DFT results

NH3* on Cl-precovered Ru(0001), 6.9 Cl nm⁻², simulation cell of 1.02 nm² in the surface plane by rev-vdW-DF2 → net QTAIM charge on the adsorbate 0.18 e, ΔΦ_ads -0.16 eV, highest harmonic vibrational frequency of the adsorbate 3288 cm-1